r2SCAN meta-GGA predicts that NbW3Mo8 (Cmmm) has a ρλ product along the least favorable axis of 8.48 ×10⁻¹⁶ Ω m².
r2SCAN meta-GGA gives Sr13Si14O (C2/m) a ρλ product along the least favorable axis of 109 ×10⁻¹⁶ Ω m².